* Cd3SeS2 (space group Cmc21, #36), temperature: 600, bands: hse06, carriers: electrons, doping: 19: strained cells' stresses (r2SCAN+rVV10) longitudinal elastic constant cl (input to AMSET) 80 GPa